DFT results

crystal  space group  system  theory  remark  maximum zone-center phonon frequency (no LO-TO splitting) [cm^-1]
tetragonal GeBiGaSe4  I-4m2, No. 119  -  DFT (LDA)  without LO-TO splitting  168
tetragonal PbZnSSe  P4/mmm, No. 123  -  PET-OMat-S (machine-learned potential)  without LO-TO splitting  205
rhombohedral NiAgCu4Al2  R3m, No. 160  -  PET-OMat-S (machine-learned potential)  without LO-TO splitting  295
trigonal TlIn2P3  P3m1, No. 156  ε = +4.5% along [1-100], all other strain components zero  DFT-PBEsol  without LO-TO splitting  307